Q: What does DFT (r2SCAN) give for As substituting for Sn in rutile SnO2 in P42/mnm (1 in 8)?
A: The substitutional energy is 3.24 eV.

Q: What does DFT (LDA) give for Ga_Al (13-fold site) in φ-Al10Mn3 (1 of 20 replaced) (remark: doubtful: it includes the strain energy of another functional's geometry)?
A: The substitutional energy is 0.26 eV.

Task: estimate the hybrid DFT (HSE06) result for Pt_Ni in HfNiSi2 in P4/nmm (1 of 8 replaced).
Answer: substitutional energy -0.26 eV

Q: What does DFT-PBEsol give for Zn_Ag (next to 8 Ag and 4 Sn) in Ag5Sn2 in P-1 (1 of 20 replaced)?
A: The substitutional energy is 0.12 eV.

Q: What does SevenNet-0+D3(BJ) (machine-learned potential) give for S_O (site 4 of 4) in Ba3O7Sn2 in Cmmm (1 of 14 replaced)?
A: The substitutional energy is 1.26 eV.

Q: What does hybrid DFT (HSE06) give for Te_S (site 3 of 3) in hexagonal Ga2S3 in P6_1 (1 of 18 replaced)?
A: The substitutional energy is 1.00 eV.

Q: What does SevenNet-l3i5+D3(BJ) (machine-learned potential) give for As_S (site 2 of 5) in MoS5TeW2 in P3m1 (1 of 20 replaced)?
A: The substitutional energy is 1.55 eV.

Task: estimate the hybrid DFT (HSE06) result for Co_Si (site 3 of 5) in ordered Si0.5Ge0.5 in Pmm2 (1 of 16 replaced) (remark: doubtful: it includes the strain energy of another functional's geometry).
Answer: substitutional energy 2.23 eV